[scalar-relativistic CCSD(T)] pair of neutral Mg and As atoms in vacuum, lowest-energy electronic solution found, vs. two non-interacting atoms (remark: not checked against measurements): interaction energy (0.6 Å apart) = 471.3 eV, interaction energy (0.7 Å apart) = 276.9 eV, interaction energy (0.8 Å apart) = 164.4 eV, interaction energy (0.9 Å apart) = 101.6 eV, interaction energy (1 Å apart) = 65.69 eV, interaction energy (1.1 Å apart) = 44.26 eV
[HSE] N occupying the oxygen site in a-InGaZnO4 cooled from the melt at 3 K/ps, on a threefold-coordinated O site with In neighbors at 2.06, 2.09 and 2.10 Å in the pristine host (remark: a learned potential made the glass; not checked against measurements, and a related check on crystals missed; the RPA puts such levels lower in energy; one site in one model): transition level below conduction band (+1/-1) = 0.80 eV
[r2SCAN+rVV10] a-Si3N4 with 4.3 NH2/nm² and 4.3 NH/nm², etch step (*N)2SiF2 + HF(g) + H2O(g) → (*N)SiF3 + *NH + H2O(g) (HF breaking the Si-N back bond, with H2O as the proton's relay; once the site has reacted with 1 HF), reacting Si: initial d(Si-F) = 1.59, 1.61 Å, d(Si-N) = 1.73, 1.75 Å, 1.73 Å bond broken, 1.16 nm² supercell (remark: not checked against measurements; one patch of a glass that a learned potential made; one site of one small amorphous model; the surface is metastable, as it has a lower form): co-adsorption energy of both molecules before reaction (negative if bound) = -1.15 eV, reaction energy (from the separated reactants to the separated products, at the best site found) = -1.44 eV
[r²SCAN] wurtzite Al0.75Sc0.25N with Ca on 2.08% of the cation sites and Zr on 2.08% of the cation sites, stress-free, one quasi-random Al34Sc12ZrCaN48 cell: longitudinal sound speed along c at open circuit = 9.16 km/s
[B2GP-PLYP-D3(BJ)//ωB97X-D3(BJ)] gaseous BH3(OH2), name: aquatrihydridoboron (remark: not checked against measurements; the ion is at best metastable): anion vertical detachment energy (the anion is in loosely held pieces) = 0.47 eV
[ωB97M-V//ωB97X-D3(BJ)] gaseous W(C2H4)(CO)5, name: pentacarbonyl(ethylene)tungsten (remark: the ion is at best metastable): C 2p share of the extra electron's orbital in the relaxed anion = 61 %, O 2p share of the extra electron's orbital in the relaxed anion = 25 %, C 2s share of the extra electron's orbital in the relaxed anion = 6 %, share of the extra electron's orbital in the relaxed anion that lies outside the free atoms' occupied shells = 7 %, root-mean-square radius of the extra electron's orbital in the relaxed anion = 2.5 Å
[HSE] rutile germanium(IV) oxide in P42/mnm, No. 136, V_{Ge}, defect charge -2, spin quantum number 1, point symmetry close to -1 (C_i): net spin on all the Ge atoms = -0.04 electrons, net spin on all the O atoms = 2.04 electrons
[r2SCAN + transition-state theory with r2SCAN vibrations] the Al adatom on Al/Lu-terminated C15 Al2Lu(110), ideal cut, lowest-energy termination (remark: this method missed its lab check on pure metals' adatoms; a lower path may exist; uses lower magnetic states in which it wasn't relaxed; a lower electronic state may exist; this ideal face wouldn't be stable in equilibrium): log10 of the defect's own diffusion coefficient in cm²/s at 300 °C (across [-110]) = -18.3
[HSE] elemental silicon, Ge_{Si}–V_{Si} pair, total magnetization (μB): 1 for q = -1, 0 for q = -2, metastable minimum for q = -1 (remark: such energies were too low in their lab check): vertical photoionization energy (electron release from charge -2) = 0.42 eV, vertical emission energy if radiative (hole capture at charge -2) = 0.72 eV
[HSE] indium monophosphide, Ir_{In}, M_tot = 2 μ_B at q = 0, M_tot = 3 μ_B at q = -1 (remark: the spin is unsure; such values missed their lab check): emission width at 0 K (hole capture at charge -1) = 0.13 eV
[transition-state theory on optB88-vdW//r2SCAN+rVV10] bare TiN(100), reaction RuO4 → RuO3* + O* at a full inhibitor layer of CF3COOH (bound by CF3COOH → C2O2F3* + ½ H2; 5.6 per nm²), 1.78 nm² cell, gas at 10 Pa (remark: not checked against measurements; from a constrained structure, not a true saddle; other bonds change too; the inhibitors move aside, over an unknown barrier; the top may be a constrained point on the way into the layer; with estimated vibrations): log10 of the reverse rate constant in s⁻¹ (250 °C) = -0.9
[ωB97M-V/SMD//B3LYP-D4 with no outer waters and a literature proton hydration energy] acid ionization [Nb(C6H6O7)(OH)3](aq) ⇌ H⁺(aq) + [Nb(C6H5O7)(OH)3]⁻(aq), ligand, in any protonation state: citrate (remark: this method missed its lab check; the method's mean absolute error on like measurements is 4.1 log units): pKa at 25 °C = -2.5, standard Gibbs energy of reaction at 25 °C = -14.4 kJ/mol
[RPBE//rev-vdW-DF2] reaction Rh(EtCp)(cod)(g) + 15 HCOOH(g) → Rh(s) + 30 CO(g) + 51/2 H2(g), cod: 1,5-cyclooctadiene (remark: this method missed its lab check, putting depositions too far uphill): electronic reaction energy = 32.16 eV, reaction free energy with each gas at 1 bar (200 °C) = -0.85 eV, reaction free energy with each gas at 1 bar (300 °C) = -6.34 eV, reaction free energy with each gas at 1 bar (400 °C) = -11.87 eV
[HSE06 on r2SCAN geometries] amorphous indium gallium zinc oxide with an atomic ratio of In:Ga:Zn = 3:1:2, In atom (neighbours O at 2.08, 2.10, 2.17, 2.17 and 2.25 Å; nearest metal In at 2.98 Å; 2.09 Å from the defect) at an O vacancy (charge +1; the missing O was bonded to 2 In and 1 Ga; nearest metals In at 1.9 Å, In at 2.1 Å, Ga at 2.3 Å, In at 3.3 Å and In at 3.7 Å) (remark: a learned potential made the glass; it may ionize in a larger cell; this form is never the stable one in HSE06): net s spin on the atom (in its PAW sphere) = 0.038 electrons, net p spin on the atom (in its PAW sphere) = 0.039 electrons, net d spin on the atom (in its PAW sphere) = 0.013 electrons
[HSE] monoclinic hafnium(IV) oxide in P21/c, No. 14, Os_{Hf}, lowest-energy structure taken separately for each charge (remark: the supercell may bias an open shell's anisotropy; not checked against measurements): change in formation energy at a hydrostatic volume change of -1.5% (charge +1, Fermi level at the valence band top) = -36 meV, change in formation energy at a hydrostatic volume change of +1.5% (charge +1, Fermi level at the valence band top) = 22 meV, change in formation energy at -2% biaxial strain in the (001) plane (charge +1, Fermi level at the valence band top) = -348 meV, change in formation energy at +2% biaxial strain in the (001) plane (charge +1, Fermi level at the valence band top) = 228 meV, change in formation energy at -1% strain under uniaxial stress along [100] (charge +1, Fermi level at the valence band top) = -42 meV, change in formation energy at +1% strain under uniaxial stress along [100] (charge +1, Fermi level at the valence band top) = 42 meV
[transition-state theory on r2SCAN+rVV10] α-cristobalite SiO2(101) with 4.9 single silanols per nm², reaction O-H* + SiMe3Cl → O-SiMe3* + HCl (first ligand exchange), 1.63 nm² cell (remark: this method missed its lab check on barriers): log10 of the rate constant of crossing the barrier in s⁻¹ (from the adsorbed state, 300 °C) = 2.5, log10 of the rate constant of crossing the barrier in s⁻¹ (from the adsorbed state, 400 °C) = 3.9